Task: estimate the PBEsol result for ordered Hf₀.₂₅Zr₀.₅Ti₀.₂₅N(112̄0) in P3m1 (6.2 Å film).
Answer: work function 3.77 eV

Q: What does PBEsol give for Pd₂Se₆Te in P3̄1m (remark: doubtful: it relaxed to a cell whose proportions differ from the given one's by over 8%)?
A: The bulk modulus B is 76 GPa.

Q: What does LDA give for a neutral O interstitial in TaMoCN in P-3m1 (32-atom cell, from the pure elements) (remark: doubtful: it includes the strain energy of another functional's geometry)?
A: The defect formation energy is -0.20 eV.

Q: What does SevenNet-0 (machine-learned potential) give for a gold substitutional on copper in As₂CuLu in P4/nmm (1 in 8)?
A: The energy of substitution is 0.30 eV.

Task: estimate the PET-OMat-S (machine-learned potential) result for Ge₂TaZr₂ in P4/mbm.
Answer: bulk modulus B 143 GPa

Task: estimate the optB88-vdW result for a neutral missing barium atom (next to 3 Ge and 1 Si) in ordered Ba₂Si₀.₅Ge₀.₅ in R3̄m (24-atom cell, from the pure elements) (remark: doubtful: it includes the strain energy of another functional's geometry).
Answer: defect formation energy 1.87 eV

Task: estimate the SevenNet-l3i5 (machine-learned potential) result for MgN₅Ti₄(001) in Immm (22.4 Å film).
Answer: surface energy γ 2.50 J m-2

Q: What does HSE06 give for Hf₃MnN in Cmcm?
A: The formation energy from the elements is -0.44 eV per atom.

Task: estimate the vdW-DF-C09 result for Ag₂IrY₃(101̄0) in P3̄m1 (8.6 Å film).
Answer: electronic density of states near the Fermi level (within about 0.2 eV) 0.716 states/eV per atom

Task: estimate the r2SCAN result for the (10-11) surface of Nb2V3Mo2 in R-3m (11.2 Å film).
Answer: surface energy γ 2.92 J m-2

Task: estimate the r2SCAN result for an aluminum substitutional on silicon (6-fold site) in Ni₆Si₄Zr in P6̄m2 (1 in 12).
Answer: energy of substitution 0.30 eV

Q: What does PET-OMat-S (machine-learned potential) give for Ag2AlGaCl2Br6 in P1?
A: The aggregate shear-wave velocity V_S is 0.922 km s⁻¹ and the θ_D^el is 92.47 K.

Q: What does PET-OMAD-S (machine-learned potential) give for Al substituting for Si (site 4 of 7) in Si7C3 in Cm (1 in 21)?
A: The energy of substitution is 0.05 eV.

Q: What does mBEEF give for AgTbTe₂ in P4̄2₁m (remark: not the ground state; doubtful: it includes the strain energy of another functional's geometry)?
A: The formation energy from the elements is -1.03 eV per atom.

Task: estimate the DD-RSH-CAM result for a neutral missing sulfur atom (next to 3 Cd and 1 Mg) in ordered Mg₀.₁₂₅Cd₀.₇₅Zn₀.₁₂₅S in P4̄2m (32-atom cell).
Answer: theoretical width of the largest electronic gap close to E_F 2.719 eV and theoretical E_LUMO − E_HOMO 2.719 eV

Q: What does HSE06 give for ordered In₀.₆₂₅Ga₀.₃₇₅P₀.₇₅As₀.₂₅ in Pm?
A: The theoretical width of the largest electronic gap close to E_F is 0.991 eV and the theoretical E_LUMO − E_HOMO is 0.991 eV.